With r2SCAN+rVV10, we obtain for PbY2Br2 (R-3m) a field gradient Vzz (Pb) of -1.54 ×10²¹ V/m², a field gradient's asymmetry (Pb) of 0.00, a field gradient Vzz (Y) of 1.75 ×10²¹ V/m², a field gradient's asymmetry (Y) of 0.00, a field gradient Vzz (Br) of -4.82 ×10²¹ V/m² and a field gradient's asymmetry (Br) of 0.00. Calculations on PtZnGa (P42/mmc) with r2SCAN yield a field gradient Vzz (Zn) of 0.47 ×10²¹ V/m², a field gradient's asymmetry (Zn) of 0.00, a quadrupole coupling size (Zn) of 1.39 MHz, a highest NQR line (Zn) of 0.417 MHz, a field gradient Vzz (Ga) of 0.72 ×10²¹ V/m² and a field gradient's asymmetry (Ga) of 0.00. With r2SCAN, we obtain for Rh2SnSb (Pmn21) a field gradient Vzz (Sn) of 10.4 ×10²¹ V/m², a field gradient's asymmetry (Sn) of 0.74, a field gradient Vzz (Sb) of -9.80 ×10²¹ V/m², a field gradient's asymmetry (Sb) of 0.85, a quadrupole coupling size (Sb) of 129 MHz and a highest NQR line (Sb) of 34.9 MHz. Calculations on NbIrSi (Pnma) with r2SCAN yield a field gradient Vzz (Nb) of -5.31 ×10²¹ V/m², a field gradient's asymmetry (Nb) of 0.20, a quadrupole coupling size (Nb) of 41.1 MHz, a highest NQR line (Nb) of 6.83 MHz, a field gradient Vzz (Si) of 0.80 ×10²¹ V/m² and a field gradient's asymmetry (Si) of 0.47.